Computed values

Formula  Symmetry  Case  Theory  net magnetic moment of the simulation cell (spin only) [μ_B]  Largest local magnetic moment (spin contribution) [μ_B]
Sc2C3N6  C2/m  neutral vacant Sc site (Va(Sc)), 33-atom cell  r2SCAN  3  0.214